Computed values

Q: What does transition-state theory on r2SCAN+rVV10 (no better than guessing on published processes) give for the initial uptake of bis(tert-butylimido)bis(dimethylamido)molybdenum after the inhibitor ethanol (100 Pa; a layer with a one-molecule gap in each cell wherever it stays) on uncovered Mo(110) vs. NH2/NH-terminated amorphous Si3N4 (4.3 and 4.3 per nm² respectively) (precursor at 10 Pa) (remark: this method missed its lab check on sticking probabilities; first steps on ideal surfaces, not a film's selectivity; one patch of a glass that a learned potential made; the slab has a lower form; this approach missed its lab check on selectivity; uptake on Mo(110) is rough; uptake on Si3N4 is rough)?
A: The log10[uptake rate on Mo(110) / uptake rate on Si3N4] at 150 °C is -23.5 and the log10[uptake rate on Mo(110) / uptake rate on Si3N4] at 250 °C is -19.5.